rhombohedral Na2UI6 (#148), 2D sheet, 2 layers | LDA+U | total magnetic moment per atom: 0.22 μ_B/atom
Fe2Pt2Ni5, (100) film, about 12 Å thick (on the ordered crystal's own axes), with Pd for the outermost Ni | LDA | total magnetic moment per atom: 0.97 μ_B/atom